First-principles data

r2SCAN+rVV10 predicts that the etch step (*Si)2(*SiH)Si• + HCl(g) → (*Si)2(*SiH)SiCl + H(g) (the dangling bond taking Cl from HCl) on Si(100)-(2×1), with one H on each dimer atom (1.18 nm² cell) has a change in the cell's outward dipole (at the transition state, from the surface before the step) of -0.14 e Å, a Hirshfeld charge of the reacting Si atom (at the transition state) of 0.08 e, a Hirshfeld charge of the reacting Cl atom (at the transition state) of -0.09 e, a Hirshfeld charge of the reacting H atom (at the transition state) of -0.01 e and a change in the cell's outward dipole (after the step, with any gaseous product gone, from the surface before the step) of -0.12 e Å.
r2SCAN+rVV10 gives the reaction O-GaEt2* + OH → O-GaEt(CH2CH2)* + H2O (hydrogen abstraction by a radical; following O-H* + GaEt3 → O-GaEt2* + C2H6; the grafted Ga is bonded to one O and one OH of the surface) on α-cristobalite SiO2(101) with 4.9 single silanols per nm² (1.63 nm² cell) a change in the cell's outward dipole (after the step, with any gaseous product gone, from the surface before the step) of -0.02 e Å.
r2SCAN+rVV10 predicts that the etch step (*Ge)GeF3 → *GeF + GeF2(g) (GeF2 leaving; once the site has reacted with 2 HF) on germanium (100) surface in the 2×1 reconstruction with one hydrogen atom at each end of every dimer (1.28 nm² cell) (remark: may include the relief of strain in an etched pit) has a change in the cell's outward dipole (after the step, with any gaseous product gone, from the surface before the step) of 0.29 e Å.
r2SCAN+rVV10 gives the reaction Al(CH3)2* + H* → AlCH3* + CH4(g) (elimination from an adsorbed fragment; the group's CH3 leaves with the other site's H) at two bonded surface atoms (Al-H and N-Al(CH3)2) on (10-10) face of AlN, otherwise bare (1.23 nm² cell) (remark: the surface rearranged as it relaxed) a change in the cell's outward dipole (after the step, with any gaseous product gone, from the surface before the step) of 0.08 e Å.